Relaxed structures from a DFT study of Cu on In's site at the P core of the perfect 60° dislocation in InP (F-43m)

They can include metastable forms and reference structures, such as a clean host or a free molecule. Learned potentials proposed many of the starting structures, and made any amorphous part.

The host after the guest has left (288 In and 288 P atoms), relaxed in r2SCAN:
576
Lattice="19.6787 -20.5315 -0.9592 23.5939 20.5315 0.4259 0 0 16.707" pbc="T T T"
P 25.752 -0.467 -0.319
In 19.044 -2.969 -0.051
P 11.429 -0.694 -0.136
P 16.698 -3.875 0.044
P 23.926 -3.842 -0.04
In 26.338 -2.984 -0.036
P 21.708 -7.254 0.131
In 24.113 -6.404 0.107
P 31.57 -3.555 0.106
P 21.531 -17.533 0.209
In 24 -16.667 0.206
P 24.145 -14.09 0.233
P 26.64 -10.644 0.214
In 21.781 -9.817 0.205
In 29.075 -9.782 0.242
P 29.086 -7.17 0.157
In 16.903 -6.42 0.2
In 31.514 -6.211 0.207
In 16.819 -16.689 0.263
P 16.959 -14.135 0.325
In 19.353 -13.244 0.258
In 26.581 -13.228 0.267
P 19.381 -10.684 0.254
In 14.628 -9.869 0.375
P 14.554 -7.34 0.376
In 12.066 -3.117 0.393
In 34.201 -2.886 0.413
P 12.247 -10.722 0.519
In 9.803 -6.543 0.579
P 42.131 -0.466 0.582
In 8.791 0.406 0.629
In 37.476 0.435 0.612
P 7.41 -7.315 0.731
P 9.757 -4.03 0.682
P 35.003 -0.413 0.694
P 38.009 2.954 0.762
In 5.365 -2.923 0.861
In 33.45 4.061 0.937
In 35.86 7.294 0.879
P 33.443 6.566 0.993
P 6.112 -0.503 1.115
In 1.31 0.467 1.114
P 31.091 3.18 1.067
In 31.021 10.699 1.082
P 9.29 2.962 1.214
In 28.664 7.359 1.168
P 28.625 9.883 1.194
In 11.795 3.71 1.349
P 11.797 6.333 1.294
P 26.314 6.429 1.305
P 21.49 9.821 1.345
P 14.217 9.864 1.276
In 16.654 10.695 1.337
In 23.888 10.697 1.302
P 23.955 13.249 1.334
P 16.728 13.274 1.334
In 26.35 14.147 1.272
In 26.448 3.885 1.364
P 19.123 6.408 1.401
In 14.207 7.258 1.35
In 21.527 7.263 1.379
In 19.175 14.102 1.368
P 19.398 16.661 1.433
P 26.558 16.687 1.355
In 21.858 17.548 1.433
P 16.872 2.985 1.487
P 24.107 2.967 1.484
In 19.278 3.846 1.5
P 14.961 -0.507 1.623
P 29.313 -0.413 1.734
In 17.305 0.443 1.697
In 24.524 0.435 1.736
P 22.159 -0.454 1.759
In 22.657 -2.982 2.022
In 31.421 0.859 2.032
P 20.273 -3.844 2.057
P 27.672 -3.794 2.09
In 15.504 -3 2.119
In 30.115 -2.887 2.134
P 25.369 -7.232 2.21
In 20.485 -6.397 2.212
In 27.792 -6.371 2.229
P 17.949 -17.577 2.34
In 20.37 -16.662 2.301
P 20.531 -14.101 2.342
In 22.949 -13.235 2.32
P 22.994 -10.665 2.296
P 30.275 -10.699 2.344
In 18.192 -9.822 2.345
In 25.411 -9.807 2.297
P 18.106 -7.272 2.288
P 32.727 -7.145 2.319
In 15.813 -13.247 2.422
P 15.815 -10.708 2.452
In 13.356 -6.489 2.464
In 35.201 -6.38 2.462
P 13.222 -3.964 2.461
P 35.387 -3.803 2.51
In 11.039 -9.878 2.602
P 10.993 -7.362 2.647
In 37.907 -2.992 2.567
P 38.563 -0.487 2.695
In 41.017 0.428 2.677
In 6.288 -6.43 2.845
In 8.727 -3.045 2.819
In 34.05 0.68 2.822
P 6.365 -3.903 2.945
In 36.956 3.916 2.864
P 37.018 6.442 2.95
P 34.561 3.161 3.002
P 9.512 -0.606 3.064
In 32.261 7.383 3.093
P 2.466 -0.431 3.179
In 4.976 0.416 3.172
P 5.51 2.969 3.244
In 29.917 4.052 3.167
P 29.871 6.56 3.243
P 32.217 9.895 3.156
In 8.02 3.791 3.277
P 8.109 6.391 3.305
In 27.449 10.732 3.297
P 13.152 2.889 3.448
In 10.562 7.214 3.369
In 25.117 7.287 3.398
P 17.867 9.827 3.43
P 25.071 9.835 3.385
In 20.288 10.677 3.435
In 13.003 10.764 3.351
P 27.484 13.266 3.353
In 22.787 14.118 3.431
P 27.645 3.018 3.459
In 15.565 3.814 3.544
P 15.461 6.398 3.452
P 22.738 6.403 3.471
In 17.883 7.253 3.481
P 20.368 13.24 3.451
P 23.023 16.672 3.503
In 25.453 17.592 3.459
In 13.573 0.318 3.579
P 20.519 2.978 3.608
In 22.898 3.851 3.561
P 18.55 -0.443 3.824
In 20.922 0.438 3.818
In 28.07 0.507 3.784
P 25.751 -0.462 3.862
P 23.925 -3.837 4.137
In 19.05 -2.967 4.128
In 26.337 -2.98 4.142
P 16.706 -3.87 4.224
P 21.709 -7.252 4.307
P 29.085 -7.18 4.335
In 24.113 -6.399 4.285
P 31.569 -3.56 4.284
P 11.364 -0.644 4.302
P 21.533 -17.538 4.381
In 16.821 -16.693 4.436
In 24 -16.676 4.366
P 24.146 -14.101 4.405
In 26.59 -13.262 4.429
In 19.353 -13.243 4.434
P 19.383 -10.684 4.429
P 26.642 -10.669 4.389
In 21.781 -9.815 4.38
In 29.073 -9.794 4.421
In 16.902 -6.414 4.374
In 31.512 -6.216 4.386
P 16.962 -14.14 4.495
In 14.624 -9.856 4.543
P 14.549 -7.325 4.538
In 12.022 -3.083 4.548
In 34.199 -2.889 4.591
P 12.237 -10.699 4.67
In 9.805 -6.578 4.76
P 42.148 -0.47 4.753
In 37.472 0.431 4.789
P 7.404 -7.33 4.916
P 9.748 -4.085 4.864
P 34.998 -0.415 4.871
P 38.012 2.948 4.934
In 35.857 7.312 5.043
In 5.361 -2.937 5.065
In 33.451 4.066 5.11
In 8.633 0.385 5.244
P 31.093 3.182 5.241
P 33.442 6.573 5.164
P 6.082 -0.463 5.295
In 1.336 0.458 5.267
In 28.661 7.354 5.346
In 31.015 10.688 5.265
P 9.232 2.908 5.389
P 28.619 9.877 5.373
In 11.791 3.631 5.506
In 26.444 3.882 5.542
P 11.775 6.275 5.468
P 26.311 6.426 5.483
In 14.187 7.226 5.523
P 14.207 9.84 5.453
P 21.487 9.818 5.523
In 16.644 10.682 5.513
In 23.885 10.696 5.479
P 16.725 13.264 5.511
P 23.951 13.25 5.513
In 19.173 14.097 5.542
In 26.346 14.153 5.455
P 26.545 16.699 5.546
P 19.117 6.4 5.578
In 21.521 7.258 5.556
P 19.404 16.658 5.606
In 21.867 17.545 5.599
P 16.857 2.972 5.662
P 24.103 2.965 5.663
In 19.264 3.837 5.676
P 14.911 -0.524 5.758
P 22.149 -0.454 5.946
P 29.315 -0.414 5.909
In 17.26 0.424 5.864
In 24.516 0.434 5.918
P 20.276 -3.844 6.235
In 22.658 -2.981 6.201
In 31.42 0.862 6.211
P 27.671 -3.796 6.265
In 15.48 -2.999 6.286
In 30.113 -2.889 6.311
P 25.368 -7.239 6.384
In 20.485 -6.398 6.387
In 27.79 -6.374 6.405
P 17.948 -17.577 6.517
In 20.37 -16.665 6.472
P 20.529 -14.103 6.517
In 22.947 -13.238 6.49
P 22.991 -10.668 6.471
P 30.274 -10.723 6.52
In 18.193 -9.822 6.519
In 25.411 -9.816 6.466
P 18.107 -7.272 6.461
P 32.726 -7.157 6.496
In 15.816 -13.256 6.59
P 15.819 -10.72 6.607
In 13.348 -6.494 6.631
In 35.199 -6.386 6.637
P 13.198 -3.972 6.605
P 35.39 -3.808 6.685
In 37.912 -2.994 6.741
In 11.042 -9.902 6.776
P 10.996 -7.391 6.826
In 41.023 0.425 6.845
P 38.567 -0.488 6.869
In 6.278 -6.439 7.024
In 8.761 -3.159 7.018
In 34.05 0.681 6.999
In 36.957 3.911 7.031
P 6.364 -3.907 7.146
P 37.019 6.437 7.106
P 34.562 3.161 7.174
In 29.916 4.047 7.341
In 32.26 7.372 7.27
P 32.217 9.883 7.334
P 9.509 -0.72 7.443
P 2.464 -0.432 7.353
In 4.949 0.445 7.376
P 5.488 2.982 7.428
P 29.869 6.554 7.42
In 7.999 3.767 7.481
P 8.108 6.363 7.484
In 10.564 7.184 7.546
In 12.999 10.748 7.528
In 27.442 10.726 7.474
P 27.475 13.261 7.533
P 13.13 2.853 7.63
P 27.644 3.013 7.634
P 15.447 6.379 7.629
P 22.73 6.396 7.648
In 25.11 7.281 7.575
P 17.858 9.815 7.607
P 25.064 9.829 7.562
In 20.279 10.669 7.611
P 20.36 13.233 7.628
In 22.778 14.113 7.609
In 25.43 17.59 7.645
In 13.551 0.28 7.74
In 15.544 3.795 7.717
In 22.888 3.842 7.739
In 17.87 7.24 7.656
P 23.007 16.668 7.683
P 20.505 2.971 7.785
P 25.753 -0.467 8.035
P 18.505 -0.449 8.006
In 20.888 0.429 7.998
In 28.071 0.502 7.959
P 23.924 -3.842 8.313
In 19.042 -2.969 8.299
In 26.336 -2.985 8.318
P 16.699 -3.872 8.389
P 21.706 -7.256 8.483
P 29.085 -7.185 8.508
In 16.903 -6.417 8.547
In 24.11 -6.403 8.458
P 31.57 -3.563 8.458
P 21.525 -17.537 8.559
In 16.819 -16.69 8.613
In 23.985 -16.662 8.556
P 24.141 -14.092 8.581
In 26.588 -13.264 8.601
In 19.35 -13.244 8.61
P 19.377 -10.685 8.606
P 26.641 -10.672 8.561
In 21.778 -9.819 8.557
In 29.073 -9.8 8.592
In 31.512 -6.22 8.559
P 11.395 -0.674 8.605
P 16.956 -14.135 8.675
In 14.635 -9.896 8.704
P 14.566 -7.371 8.677
In 12.043 -3.126 8.717
P 12.252 -10.746 8.826
In 34.201 -2.89 8.765
In 9.81 -6.63 8.945
P 42.144 -0.47 8.927
P 35.002 -0.415 9.045
In 37.476 0.436 8.962
P 7.399 -7.345 9.092
P 9.779 -4.14 9.073
P 38.008 2.956 9.111
In 35.863 7.273 9.21
In 5.335 -2.94 9.255
In 33.449 4.054 9.285
P 33.441 6.558 9.339
In 1.329 0.46 9.443
P 31.091 3.17 9.414
In 31.012 10.673 9.441
P 6.036 -0.463 9.489
In 28.657 7.346 9.522
P 28.614 9.868 9.549
In 8.595 0.319 9.576
P 9.209 2.856 9.587
P 14.203 9.826 9.631
In 26.336 14.147 9.635
In 11.763 3.591 9.688
In 26.442 3.877 9.716
P 11.769 6.244 9.653
P 26.307 6.42 9.658
In 14.178 7.209 9.702
In 21.51 7.248 9.732
P 21.478 9.809 9.698
In 16.639 10.673 9.691
In 23.876 10.69 9.656
P 23.942 13.245 9.691
P 16.721 13.257 9.688
In 19.17 14.093 9.721
P 26.525 16.695 9.727
P 16.834 2.953 9.841
P 24.101 2.959 9.837
P 19.105 6.386 9.754
P 19.4 16.654 9.785
In 21.862 17.544 9.782
In 19.247 3.821 9.855
P 14.827 -0.541 10.009
P 22.15 -0.461 10.108
P 29.313 -0.419 10.085
In 17.205 0.401 10.056
In 24.516 0.428 10.088
P 20.266 -3.847 10.41
P 27.671 -3.799 10.44
In 22.651 -2.988 10.376
In 31.423 0.85 10.382
In 15.514 -3.004 10.471
In 30.114 -2.892 10.485
P 22.99 -10.669 10.647
In 25.409 -9.813 10.636
P 18.1 -7.274 10.64
P 25.367 -7.238 10.557
In 20.481 -6.401 10.564
In 27.79 -6.376 10.577
P 17.947 -17.575 10.694
In 20.37 -16.664 10.655
P 20.527 -14.103 10.694
In 22.946 -13.239 10.673
P 30.273 -10.719 10.694
In 18.187 -9.825 10.698
P 32.725 -7.155 10.671
P 13.277 -4.09 10.702
In 15.811 -13.251 10.774
P 15.809 -10.713 10.799
In 13.383 -6.603 10.783
In 35.198 -6.385 10.812
In 11.055 -9.991 10.935
P 35.387 -3.807 10.861
In 37.907 -2.991 10.916
P 11.029 -7.494 10.967
P 38.566 -0.486 11.044
In 41.022 0.428 11.021
In 6.272 -6.46 11.2
In 8.718 -3.186 11.172
In 34.051 0.679 11.174
In 36.955 3.915 11.214
P 6.329 -3.931 11.326
P 37.014 6.442 11.298
P 34.56 3.16 11.353
In 32.253 7.349 11.444
P 2.442 -0.428 11.535
In 29.914 4.032 11.517
P 32.211 9.858 11.508
In 4.915 0.47 11.565
P 5.48 2.998 11.61
P 29.862 6.539 11.595
In 27.435 10.718 11.648
In 7.993 3.775 11.668
P 8.103 6.372 11.657
In 10.558 7.19 11.719
In 25.108 7.277 11.749
P 25.058 9.825 11.737
In 12.999 10.751 11.702
P 27.466 13.252 11.71
P 9.26 -0.759 11.841
P 13.093 2.84 11.847
P 27.64 3.006 11.81
P 15.438 6.363 11.81
P 22.729 6.394 11.822
In 17.865 7.23 11.834
P 17.855 9.807 11.784
In 20.277 10.665 11.789
P 20.359 13.23 11.806
In 22.777 14.112 11.789
In 25.43 17.591 11.835
In 15.538 3.775 11.905
In 22.89 3.841 11.912
P 23.006 16.667 11.864
P 20.509 2.967 11.957
In 13.569 0.31 12.077
In 28.07 0.497 12.135
P 18.531 -0.456 12.159
P 25.751 -0.47 12.209
In 20.907 0.427 12.162
P 23.923 -3.844 12.488
In 19.045 -2.975 12.485
In 26.335 -2.988 12.493
In 24.11 -6.406 12.634
P 16.698 -3.878 12.582
P 31.57 -3.559 12.635
P 11.317 -0.999 12.626
P 21.53 -17.533 12.74
P 26.639 -10.654 12.732
In 21.778 -9.819 12.733
P 21.705 -7.256 12.659
P 29.085 -7.176 12.683
In 16.899 -6.424 12.729
In 31.513 -6.214 12.735
In 16.818 -16.689 12.791
In 23.998 -16.67 12.762
P 24.143 -14.094 12.763
In 19.35 -13.245 12.789
In 26.581 -13.242 12.769
P 19.377 -10.685 12.783
In 29.073 -9.788 12.764
In 12.069 -3.458 12.799
P 16.956 -14.135 12.854
In 14.625 -9.882 12.903
P 14.553 -7.353 12.899
In 34.2 -2.887 12.942
P 12.24 -10.727 13.04
In 9.815 -6.832 13.082
P 9.779 -4.365 13.097
P 42.137 -0.468 13.105
In 37.475 0.436 13.14
P 35 -0.413 13.223
P 7.376 -7.395 13.263
P 38.008 2.955 13.29
In 5.343 -2.93 13.444
In 35.86 7.289 13.406
In 33.45 4.057 13.465
P 33.441 6.562 13.521
In 1.319 0.468 13.629
P 31.091 3.175 13.595
In 30.991 10.629 13.615
P 5.968 -0.438 13.681
In 28.649 7.328 13.698
P 28.594 9.847 13.723
P 9.203 2.938 13.789
P 11.772 6.286 13.833
P 26.3 6.412 13.834
P 14.207 9.841 13.806
In 23.884 10.694 13.834
In 26.342 14.153 13.814
In 11.76 3.653 13.907
In 26.44 3.871 13.893
P 19.116 6.396 13.93
In 14.188 7.228 13.882
In 21.521 7.256 13.908
P 21.486 9.815 13.876
In 16.645 10.681 13.866
P 23.949 13.249 13.869
P 16.723 13.264 13.863
In 19.17 14.097 13.896
P 26.534 16.699 13.915
P 16.859 2.964 14.018
P 24.099 2.957 14.013
In 19.267 3.834 14.028
P 19.396 16.658 13.961
In 21.855 17.547 13.958
P 14.923 -0.527 14.179
In 17.285 0.418 14.213
P 22.153 -0.461 14.284
P 29.314 -0.416 14.263
In 24.518 0.427 14.264
In 8.366 0.505 14.308
P 20.273 -3.849 14.59
P 27.671 -3.796 14.617
In 15.478 -3.024 14.649
In 22.656 -2.988 14.553
In 31.421 0.855 14.564
P 25.368 -7.236 14.736
In 20.483 -6.403 14.742
In 30.114 -2.889 14.663
P 10.412 -0.975 14.681
In 20.369 -16.664 14.834
P 22.991 -10.665 14.825
In 25.411 -9.811 14.817
P 18.103 -7.275 14.819
P 32.728 -7.142 14.848
In 27.791 -6.373 14.755
P 17.946 -17.574 14.872
P 20.53 -14.102 14.872
In 22.949 -13.235 14.851
P 30.278 -10.686 14.871
In 18.19 -9.825 14.876
In 15.812 -13.251 14.954
P 15.812 -10.712 14.984
In 13.361 -6.536 15.003
In 35.203 -6.378 14.99
P 13.204 -4.015 14.98
P 35.388 -3.802 15.038
In 37.908 -2.989 15.095
In 11.048 -9.934 15.156
P 11.005 -7.425 15.211
In 8.951 -3.218 15.16
P 38.565 -0.484 15.222
In 41.021 0.429 15.202
In 6.314 -6.395 15.361
In 34.051 0.68 15.354
In 36.955 3.914 15.394
P 6.488 -3.857 15.463
P 34.56 3.161 15.533
P 37.016 6.44 15.481
In 32.259 7.362 15.627
P 2.413 -0.425 15.725
In 29.915 4.042 15.697
P 32.215 9.872 15.69
In 4.892 0.434 15.809
P 5.518 2.983 15.798
P 8.102 6.457 15.841
P 29.866 6.549 15.774
In 27.456 10.741 15.826
In 8.026 3.886 15.871
In 10.568 7.234 15.902
In 25.118 7.29 15.928
P 25.077 9.84 15.914
In 13.007 10.769 15.878
P 27.509 13.281 15.879
P 13.162 2.911 16.012
P 27.643 3.011 15.988
P 15.465 6.406 15.985
P 22.739 6.403 16
In 17.888 7.256 16.01
P 17.866 9.828 15.96
In 20.287 10.677 15.965
P 20.362 13.239 15.982
In 22.779 14.116 15.965
P 22.997 16.67 16.04
In 25.416 17.594 16.012
P 20.518 2.976 16.135
In 15.58 3.829 16.077
In 22.898 3.849 16.09
In 13.691 0.379 16.205
P 18.545 -0.446 16.345
In 20.921 0.434 16.341
In 28.071 0.502 16.313
